Computed values

Calculations on chromium in an interstitial position in silicon (charge +1, spin 5/2, about Td symmetry) with HSE yield a spin population summed over all Cr atoms of 3.96 electrons and a spin population summed over all Si atoms of 1.03 electrons. With PBEsol on HSE06 geometries, we obtain for a chromium dopant on a silicon site in low quartz (silica) (charge +1, spin 1/2, about C2 symmetry) a spin population summed over all Cr atoms of 0.86 electrons, a spin population summed over all O atoms of 0.12 electrons and a spin population summed over all Si atoms of 0.02 electrons.